Computed values

Ge_2O≡Ge dangling bond near the Ge(001)/SiO<sub>2</sub> interface (d = 0.6 Å into Ge from interface 1, ε<sub>F</sub> at E<sub>V</sub> of Ge, vs. H<sub>2</sub> molecules) was studied in HISS (remark: one site in one model; not checked against measurements), where its formation energy from the H-passivated site (charge +1) equals 0.71 eV, its formation energy from the H-passivated site (charge 0) equals 0.98 eV and its formation energy from the H-passivated site (charge -1) equals 1.29 eV.